Simulation summary

| Compound | Symmetry | Theory | Theoretical density [g/cc] | Energy relative to competing phases [meV per atom] | Cohesive energy of the solid [eV/atom] |
|---|---|---|---|---|---|
| SiO2N | R-3 | r2SCAN | 1.87 | 11 | 6.04 |